DFT results

[r2SCAN] Ta5As4 in No. 87: bulk resistivity times mean free path along the axis where the product is largest = 41.9 ×10⁻¹⁶ Ω m²
[r2SCAN] MgZnGa in No. 12: bulk resistivity times mean free path along the axis where the product is largest = 13.1 ×10⁻¹⁶ Ω m²